First-principles data

| compound | theory | remark | refractive index | birefringence |
|---|---|---|---|---|
| monoclinic gallium telluride | BLYP | it relaxed far from the starting structure; of the electrons alone, at long wavelengths | 2.22 | 1.09 |